{"compound": "gas-phase ligand-exchange reaction PtCl2(CO)2 + GeH4 → PtHCl(CO)2 + GeH3Cl", "method": "PW6B95-D3(BJ)//ωB97X-D3(BJ)", "remark": "not checked against measurements", "298 K enthalpy of the transition structure for elementary step 1 of 2 on the singlet PES relative to infinitely separated reactants [kJ/mol]": 103.8}
{"compound": "the gas-phase protolysis PtCl2(CO)2 + CH3C(O)OH → Pt(CH3C(O)O)Cl(CO)2 + HCl", "method": "r2SCAN-D4//ωB97X-D3(BJ)", "remark": "the same calculation in ωB97M-V missed its lab check on activation energies", "298 K enthalpy of the transition structure for elementary step 1 of 2 on the singlet PES relative to infinitely separated reactants [kJ/mol]": 18.2}
{"compound": "gas-phase ligand-exchange reaction RhCl3 + In(CH3)3 → Rh(CH3)Cl2 + In(CH3)2Cl", "method": "PBE0-D3(BJ)//ωB97X-D3(BJ)", "remark": "not checked against measurements; a ground state's spin is unsure; part of the path wasn't followed, so the barrier may be higher", "enthalpy of the singlet transition state relative to the separated reactants at 298 K [kJ/mol]": -133.0}